{"compound": "1L-PbFI/1L-PtSe2", "method": "r2SCAN+rVV10", "interlayer adhesion energy [meV/Å²]": 11.5, "interlayer distance [Å]": 3.64, "interface dipole Δ [eV]": -0.176}
{"compound": "1L-Ca(OH)2/1L-In2Se3-oct", "method": "r2SCAN+rVV10", "remark": "unreliable, as it has next to no gap", "interlayer adhesion energy [meV/Å²]": 11.5, "interlayer distance [Å]": 2.41}
{"compound": "1L-PbI2/1L-SnSe2", "method": "r2SCAN+rVV10", "interlayer adhesion energy [meV/Å²]": 10.1, "interlayer distance [Å]": 3.58, "interface dipole Δ [eV]": -0.0792}
{"compound": "1L-SbI3/1L-PtSeTe", "method": "r2SCAN+rVV10", "interlayer adhesion energy [meV/Å²]": 11.5, "interlayer distance [Å]": 3.81, "interface dipole Δ [eV]": 0.000824}
{"compound": "1L-Sb2Te2Se/1L-PtTeS", "method": "r2SCAN+rVV10", "remark": "unreliable, as it has next to no gap", "interlayer adhesion energy [meV/Å²]": 16.9, "interlayer distance [Å]": 3.30, "interface dipole Δ [eV]": -0.536}
{"compound": "1L-ZrSe2/1L-PtSeS", "method": "r2SCAN+rVV10", "interlayer adhesion energy [meV/Å²]": 14.5, "interlayer distance [Å]": 3.34, "interface dipole Δ [eV]": -0.0210}
{"compound": "1L-WSeS/1L-HfSSe", "method": "r2SCAN+rVV10", "interlayer adhesion energy [meV/Å²]": 15.6, "interlayer distance [Å]": 3.46, "interface dipole Δ [eV]": -0.0165}
{"compound": "1L-arsenene/1L-GaSe", "method": "r2SCAN+rVV10", "interlayer adhesion energy [meV/Å²]": 11.5, "interlayer distance [Å]": 3.67, "interface dipole Δ [eV]": 0.0498}
{"compound": "1L-CH/1L-MoxW1−xTe2 (x = 0.25)", "method": "r2SCAN+rVV10", "interlayer adhesion energy [meV/Å²]": 15.0, "interlayer distance [Å]": 3.06, "interface dipole Δ [eV]": -0.0766}
{"compound": "1L-LaOCl/1L-BiTeI", "method": "r2SCAN+rVV10", "interlayer adhesion energy [meV/Å²]": 9.92, "interlayer distance [Å]": 3.50, "interface dipole Δ [eV]": -0.0185}
{"compound": "1L-YOI/1L-In2Se3-tet", "method": "r2SCAN+rVV10", "interlayer adhesion energy [meV/Å²]": 10.9, "interlayer distance [Å]": 3.70, "interface dipole Δ [eV]": -0.0560}
{"compound": "1L-GeI2/1L-PtTe2", "method": "r2SCAN+rVV10", "interlayer adhesion energy [meV/Å²]": 12.1, "interlayer distance [Å]": 3.80, "interface dipole Δ [eV]": -0.0865}
{"compound": "1L-CdBr2/1L-GaGeTe", "method": "r2SCAN+rVV10", "interlayer adhesion energy [meV/Å²]": 10.6, "interlayer distance [Å]": 3.73, "interface dipole Δ [eV]": -0.00635}
{"compound": "MgCl2 on PtO2", "method": "r2SCAN+rVV10", "interlayer adhesion energy [meV/Å²]": 12.4, "interlayer distance [Å]": 3.04, "interface dipole Δ [eV]": -0.0642}
{"compound": "PtSeS on PtSTe", "method": "r2SCAN+rVV10", "interlayer adhesion energy [meV/Å²]": 15.7, "interlayer distance [Å]": 3.51, "interface dipole Δ [eV]": 0.410}
{"compound": "1L-MoSe2/1L-Cu2WS4", "method": "r2SCAN+rVV10", "interlayer adhesion energy [meV/Å²]": 14.4, "interlayer distance [Å]": 3.34, "interface dipole Δ [eV]": -0.0222}
{"compound": "PbO on Sb2Te3", "method": "r2SCAN+rVV10", "interlayer adhesion energy [meV/Å²]": 12.9, "interlayer distance [Å]": 3.66, "interface dipole Δ [eV]": -0.253}
{"compound": "1L-CaI2/1L-PbI2", "method": "r2SCAN+rVV10", "interlayer adhesion energy [meV/Å²]": 7.61, "interlayer distance [Å]": 3.81, "interface dipole Δ [eV]": -0.0126}
{"compound": "arsenene on PtO2", "method": "r2SCAN+rVV10", "interlayer adhesion energy [meV/Å²]": 15.4, "interlayer distance [Å]": 3.03}
{"compound": "1L-CaI2/1L-ZrS3", "method": "r2SCAN+rVV10", "interlayer adhesion energy [meV/Å²]": 10.9, "interlayer distance [Å]": 3.62, "interface dipole Δ [eV]": -0.0302}
{"compound": "1L-PtTeS/1L-MoTeSe", "method": "r2SCAN+rVV10", "interlayer adhesion energy [meV/Å²]": 16.8, "interlayer distance [Å]": 3.29, "interface dipole Δ [eV]": 0.237}
{"compound": "1L-SnS/1L-SnSb2Te4", "method": "r2SCAN+rVV10", "interlayer adhesion energy [meV/Å²]": 18.7, "interlayer distance [Å]": 3.36, "interface dipole Δ [eV]": -0.0123}
{"compound": "1L-CdI2/1L-HfS3", "method": "r2SCAN+rVV10", "interlayer adhesion energy [meV/Å²]": 12.6, "interlayer distance [Å]": 3.60, "interface dipole Δ [eV]": 0.000644}
{"compound": "GeSe on In2Se3-tet", "method": "r2SCAN+rVV10", "interlayer adhesion energy [meV/Å²]": 16.2, "interlayer distance [Å]": 3.36, "interface dipole Δ [eV]": 0.0572}
{"compound": "InOBr on WS2", "method": "r2SCAN+rVV10", "interlayer adhesion energy [meV/Å²]": 12.8, "interlayer distance [Å]": 3.43, "interface dipole Δ [eV]": -0.00475}
{"compound": "1L-MgCl2/1L-GaSe", "method": "r2SCAN+rVV10", "interlayer adhesion energy [meV/Å²]": 9.96, "interlayer distance [Å]": 3.48, "interface dipole Δ [eV]": -0.0875}
{"compound": "1L-MoTeS/1L-HfS2", "method": "r2SCAN+rVV10", "interlayer adhesion energy [meV/Å²]": 15.6, "interlayer distance [Å]": 3.33, "interface dipole Δ [eV]": 0.00631}
{"compound": "1L-MoS2/1L-ZrNCl", "method": "r2SCAN+rVV10", "interlayer adhesion energy [meV/Å²]": 14.7, "interlayer distance [Å]": 3.40, "interface dipole Δ [eV]": 0.0778}
{"compound": "1L-MoxW1−xS2 (x = 0.5)/1L-WS2", "method": "r2SCAN+rVV10", "interlayer adhesion energy [meV/Å²]": 17.9, "interlayer distance [Å]": 3.41, "interface dipole Δ [eV]": -0.00825}
{"compound": "PtSSe on MoS2", "method": "r2SCAN+rVV10", "interlayer adhesion energy [meV/Å²]": 16.1, "interlayer distance [Å]": 3.51, "interface dipole Δ [eV]": -0.0343}
{"compound": "1L-MoSeTe/1L-ZrS2", "method": "r2SCAN+rVV10", "remark": "unreliable, as it has next to no gap", "interlayer adhesion energy [meV/Å²]": 16.2, "interlayer distance [Å]": 3.55, "interface dipole Δ [eV]": -0.464}
{"compound": "1L-PtSeTe/1L-BiITe", "method": "r2SCAN+rVV10", "interlayer adhesion energy [meV/Å²]": 13.0, "interlayer distance [Å]": 3.75, "interface dipole Δ [eV]": -0.0405}